First-principles data

Formula; Method; Remark; Result
bare Si(111), with adatoms and rest atoms (2×2); r2SCAN on r2SCAN+rVV10 geometries; the real surface's full reconstruction is left out; ion-clamped dielectric constant in the middle of a thin slab, in the out-of-plane direction 15.2
a-InZnO_x (In:Zn = 1:3); r²SCAN; a learned potential made the glass; "high-frequency relative permittivity (ε∞) 4.53; density 6.03 g/cm³"
non-crystalline In-Sn-Zn oxide with In, Sn and Zn in a 4:1:1 molar ratio; DD-PBE0; "a learned potential made the glass; not checked against measurements"; high-frequency relative permittivity (ε∞) 4.03
clean (-111)-oriented monoclinic HfO2 surface; r2SCAN on r2SCAN+rVV10 geometries; -; ion-clamped dielectric constant in the middle of a thin slab, in the out-of-plane direction 4.6
NH2- and NH-covered beta-phase Si3N4(0001) (6.0 and 6.0 per nm², respectively); r2SCAN on r2SCAN+rVV10 geometries; -; ion-clamped dielectric constant in the middle of a thin slab, in the out-of-plane direction 4.1
hydroxylated tetragonal SrTiO3(001), SrO-ended, with 3.3 OH that bridge two Sr and 3.3 lattice OH per nm²; r2SCAN on r2SCAN+rVV10 geometries; "the real surface's full reconstruction is left out; the surface is metastable, as it has a lower form"; ion-clamped dielectric constant in the middle of a thin slab, in the out-of-plane direction 5.4